Simulation summary

crystal; space group; case; method; result; observed
barium oxide (BaO); P4/nmm, tetragonal; -; LDA; lowest optical-branch frequency at the BZ center (negative for an imaginary mode) 120.3 1/cm; -
ordered PbS0.5Se0.5; P4/nmm, tetragonal; -; rVV10; lowest optical-branch frequency at the BZ center (negative for an imaginary mode) 16.68 1/cm; -
LiHTa2O6; R3, rhombohedral; -; PET-OMAD-S (machine-learned potential); lowest optical-branch frequency at the BZ center (negative for an imaginary mode) -1372 1/cm; -
SnSSe; P63mc, hexagonal; (0001) biaxial strain, ε = +1.6%; PBE+D3(BJ); lowest optical-branch frequency at the BZ center (negative for an imaginary mode) 28.39 1/cm; -
ordered Si2.5Ge0.5Sb4; Pm, monoclinic; -; PET-OMat-S (machine-learned potential); lowest optical-branch frequency at the BZ center (negative for an imaginary mode) -49.51 1/cm; -
tungsten trisulfide (WS3); Pm-3m, cubic; -; SevenNet-0 (machine-learned potential); lowest optical-branch frequency at the BZ center (negative for an imaginary mode) -139.6 1/cm; -
KNaGa2Te4; I422, tetragonal; -; r2SCAN; lowest optical-branch frequency at the BZ center (negative for an imaginary mode) 34.92 1/cm; -
fluorite calcium fluoride; -; uniaxial [110] strain of +0.75%; PBE; lowest optical-branch frequency at the BZ center (negative for an imaginary mode) 233.0 1/cm; -
CuAu-ordered Ga0.5Al0.5N; -; [001] axis strained by -3%, remaining dimensions unchanged; PET-OMat-S (machine-learned potential); lowest optical-branch frequency at the BZ center (negative for an imaginary mode) 257.0 1/cm; -
Ga6AlSb3As4; R3m; -; PET-OMat-S (machine-learned potential); lowest optical-branch frequency at the BZ center (negative for an imaginary mode) 28.94 1/cm; -
β-tin telluride; -; (001) biaxial strain, ε = -1%; PBEsol; lowest optical-branch frequency at the BZ center (negative for an imaginary mode) 37.09 1/cm; -
wurtzite InP; P63mc; +1.6% uniaxial strain along [1-100], other dimensions held; SevenNet-l3i5 (machine-learned potential); lowest optical-branch frequency at the BZ center (negative for an imaginary mode) 65.63 1/cm; -
CaZnO2; R3m, rhombohedral; -; SevenNet-l3i5 (machine-learned potential); lowest optical-branch frequency at the BZ center (negative for an imaginary mode) 86.87 1/cm; -
SrAl4; I4/mmm, tetragonal; (100) biaxial strain, ε = -0.8%; LDA; lowest optical-branch frequency at the BZ center (negative for an imaginary mode) 48.02 1/cm; -
Pb3Zr2Se7; I4/mmm, tetragonal; -; SevenNet-0 (machine-learned potential); lowest optical-branch frequency at the BZ center (negative for an imaginary mode) -67.57 1/cm; -
rutile SnO2; P42/mnm; +1% biaxial strain in the (110) plane; LDA; lowest optical-branch frequency at the BZ center (negative for an imaginary mode) 103.3 1/cm; -
ordered Al0.5Ga0.5Sb; P4/mmm, tetragonal; -; SevenNet-l3i5 (machine-learned potential); lowest optical-branch frequency at the BZ center (negative for an imaginary mode) 29.56 1/cm; -
rock salt sodium chloride; Fm-3m, cubic; uniaxial [111] strain of -3%; PBE+D3; "lowest optical-branch frequency at the BZ center (negative for an imaginary mode) 152.1 1/cm; average ε_∞ 2.513; long-wavelength index of refraction (isotropic average) 1.585; birefringence (n_e − n_o) -0.003"; "unstrained NaCl (Fm-3m): refractive index 1.5443 (single crystal, at 589 nm, 293 K); unstrained NaCl (cubic, Fm-3m): electronic permittivity 2.25"
Pb2NbSnO6; P4/mmm; -; MACE-MPA-0 (machine-learned potential); lowest optical-branch frequency at the BZ center (negative for an imaginary mode) -83.11 1/cm; -
AlPO4; I-4; +2.4% uniaxial strain along [110], other dimensions held; AM05; lowest optical-branch frequency at the BZ center (negative for an imaginary mode) 128.6 1/cm; -
BaSrCd4Si4; Cm, monoclinic; -; PET-OMat-S (machine-learned potential); lowest optical-branch frequency at the BZ center (negative for an imaginary mode) 53.37 1/cm; -
ZrMg; P4/mmm; on the lattice of PdMg; PBEsol; lowest optical-branch frequency at the BZ center (negative for an imaginary mode) 373.1 1/cm; -
BiTaCl8; P2, monoclinic; -; PBE+D3(BJ); lowest optical-branch frequency at the BZ center (negative for an imaginary mode) 28.59 1/cm; -
Zr2Ta3; R-3m, rhombohedral; -; PET-OMat-S (machine-learned potential); lowest optical-branch frequency at the BZ center (negative for an imaginary mode) 31.07 1/cm; -
MgCdZn2O4; Pmm2, orthorhombic; (100) biaxial strain, ε = -3%; LDA; lowest optical-branch frequency at the BZ center (negative for an imaginary mode) 69.96 1/cm; -
Cd2HgS3; I-4m2, tetragonal; -; PBEsol; lowest optical-branch frequency at the BZ center (negative for an imaginary mode) 32.39 1/cm; -
In2AlAs3; P3m1, trigonal; -; PET-MAD-S 1.6+D3(BJ) (machine-learned potential); lowest optical-branch frequency at the BZ center (negative for an imaginary mode) 41.42 1/cm; -
Zr2N2ClBr; Pmm2, orthorhombic; -; PET-OMat-S+D3(BJ) (machine-learned potential); lowest optical-branch frequency at the BZ center (negative for an imaginary mode) 57.91 1/cm; -
Zn6WO8; Fm-3m, cubic; -; SevenNet-l3i5 (machine-learned potential); lowest optical-branch frequency at the BZ center (negative for an imaginary mode) 25.58 1/cm; -
Sc2AlN3; P-3m1, trigonal; uniaxial [0001] strain of +1.6%; PBEsol; lowest optical-branch frequency at the BZ center (negative for an imaginary mode) 177.1 1/cm; -
ε-titanium hydride; -; (110)-plane biaxial strain: +1%, cell clamped out of plane; revPBE; lowest optical-branch frequency at the BZ center (negative for an imaginary mode) 1052 1/cm; -
AuAsSn2O6; Pmm2; -; MACE-MPA-0 (machine-learned potential); lowest optical-branch frequency at the BZ center (negative for an imaginary mode) -213.4 1/cm; -